DFT results

tetragonal Hf2PdH2 (No. 139) by r2SCAN -> volume per atom 12.5 Å³/atom
tetragonal Tl2HgSnTe4 (No. 121) by r2SCAN -> high-frequency dielectric constant 13.74
MgAl3 (Pm-3m) by r2SCAN -> computed band-gap energy 0.00 eV
cubic cesium hexafluorosilicate (Cs2SiF6) (No. 225) by r2SCAN, of the electrons alone, at long wavelengths -> index of refraction 1.403, double refraction 0.000 [observed: refractive index = 1.391 (cubic, at 589 nm)]
YOI (C2/m) by r2SCAN+D4 -> closest approach in energy of the top valence band to the next lower band around the VBM 0.02 eV, mh* along the lightest direction 0.35 mₑ, effective hole mass mh* along the direction of largest mass 38.48 mₑ, VB1–VB2 splitting at the VBM 0.09 eV, mean in-plane effective mass of holes mh* 0.70 mₑ
gamma-titanium aluminide (No. 123) by PBEsol, at 300 K with vibrations -> mean atomic volume at T = 300 K from the PBEsol functional with lattice vibrations 15.95 Å³/atom
Cs2ZrO3 (Cmcm) by HSE06 (remark: without LO-TO splitting) -> ω_max(Γ) 713 cm^-1
double perovskite Ba2YSbO6 (No. 225) by r2SCAN -> magnetic moment per atom 0.00 Bohr magnetons per atom
Ba2SbCl (R-3m) by r2SCAN+rVV10 -> wavenumber of the lowest optical phonon at the Γ point 75 cm^-1, highest phonon frequency at Γ with the non-analytical term correction 157 cm^-1
tetragonal SrZnIn3 (No. 107) by anisotropic Eliashberg theory in r2SCAN -> superconducting transition temperature from anisotropic Eliashberg theory with the r2SCAN functional 0.0 K
orthorhombic OsBi2 (No. 58) by r2SCAN -> ρ_calc 13.89 g/cm³, signed distance to the hull of all other phases (positive above) 385 meV/atom, cohesive energy 3.84 eV per atom
orthorhombic CeCoGe2 (No. 63) by r2SCAN -> ρ_calc 7.72 g/cm³, signed distance to the hull of all other phases (positive above) -19 meV/atom, cohesive energy 4.75 eV per atom, DOS at EF 0.83 per eV per atom
cubic Cs2TlAlF6 (No. 225) by r2SCAN -> volume per atom 18.5 Å³/atom
rhombohedral scandium oxide (Sc2O3) (No. 167) by HSE06 -> computed Eg^dir 6.18 eV [observed: Sc2O3 (Ia-3): band gap = 5.9 eV (single crystal)]
tetragonal HgBeTe2 (No. 122) by r2SCAN -> computed band-gap energy 1.43 eV
tetragonal LiBeAs (No. 129) by HSE06 -> computed Eg^dir 1.92 eV, computed Eg (with SOC) 1.47 eV
wulfenite (lead molybdate) (No. 88) by r2SCAN -> Fröhlich electron–LO-phonon coupling constant α for the conduction band 4.32, Fröhlich polaron binding energy for electrons 167.5 meV, Fröhlich polaron coupling constant αh of valence-band holes 4.40, large hole polaron binding energy 171.9 meV, optical dielectric constant entering the Fröhlich polaron model 4.91, static dielectric constant used in the polaron calculation 28.4
cubic Mg3CdS4 (No. 215) by phonons at Γ and the response to a field (r2SCAN) -> total (electronic + ionic) dielectric constant passed to AMSET 6.9, effective polar optical phonon energy 45 meV
KInO2 (R-3m) by r2SCAN -> me* 0.33 mₑ
cubic Cs2LiLuI6 (No. 225) by r2SCAN+rVV10, harmonic -> lowest r2SCAN vibrational frequency among modes that double the unit cell (negative for an imaginary mode) -10 cm^-1, ω_max(Γ) (r2SCAN, no LO-TO splitting) 190 cm^-1, maximum phonon frequency (dispersion-corrected r2SCAN) 220 cm^-1, wavenumber of the largest-magnitude imaginary phonon at the r2SCAN level including dispersion interactions (negative by convention, 0 if none) -12 cm^-1, lowest zone-center optical phonon frequency (dispersion-corrected r2SCAN, negative if imaginary) -12 cm^-1, octahedral rotation mode frequency from vdW-corrected r2SCAN (negative values denote imaginary modes) -12.0 cm^-1
Ru2NbAl (Fm-3m) by PBEsol, quasi-harmonic to first order -> average αL (PBEsol, 300–1000 K) 6.6 ppm/K, average linear thermal expansion coefficient at 300 K (PBEsol) 6.2 ppm/K, Grüneisen γ (PBEsol, 300 K) 1.75
CsAg2TaSe4 (Ama2) by r2SCAN+rVV10 -> K0 19 GPa
cubic Cs2InAlF6 (No. 225), gap: HSE06, wavelength: 193, thickness: 500 by an independent-particle absorption spectrum (r2SCAN, shifted to HSE06's gap) -> Abbe number 32.1
hexagonal ZrBeSi (No. 194) by anisotropic Eliashberg theory in PBEsol -> anisotropic Eliashberg Tc 0.0 K
cubic YPdSb (No. 216) by HSE06+D3 -> formation enthalpy -1.38 eV per atom
tetragonal TiIn (No. 123) by PBE -> magnetic moment per atom 0.00 Bohr magnetons per atom
cubic Cs2KLuI6 (No. 225) by r2SCAN+rVV10 -> formation enthalpy -1.67 eV per atom
(110) half-Heusler ScPtSb surface by r2SCAN+rVV10 -> work function Φ 3.97 eV
orthorhombic hafnium nitride bromide (HfNBr) (No. 59) by r2SCAN+D4 -> mh* along the lightest direction 0.36 mₑ, VB1–VB2 splitting at the VBM 0.65 eV, mean in-plane effective mass of holes mh* 0.43 mₑ
Cr3Si-type Mo3Al by r2SCAN -> formation enthalpy -0.26 eV per atom
rhombohedral Sr2SbI (No. 166) by r2SCAN+rVV10 -> volume per atom 39.3 Å³/atom
(301) orthorhombic ErPtSi surface (No. 62) by r2SCAN -> work function Φ 3.84 eV